Computed values

Compound  Symmetry  Theory  Result
Mo3Ni5  Pmm2  PBEsol  formation energy 0.03 eV per atom
Pb2Ir  Fm-3m, No. 225  BEEF-vdW  volume 25.8 Å³ per atom